Calculated properties

| Formula | Symmetry | Method | Remark | Maximum local magnetic moment [μ_B] | Magnetic polarization J [T] | Modulus of the electron spin polarization P(EF) [%] | E(lowest non-FM order) − E(FM) [meV per magnetic atom] |
|---|---|---|---|---|---|---|---|
| Co4RbTe4 | C2/m | r2SCAN | - | 2.11 | 0.00 | 0.00 | -31 |
| PtNb6Ge | Pm-3 | r2SCAN | the magnetic order is undecided | 0.14 | 0.12 | 14 | 3 |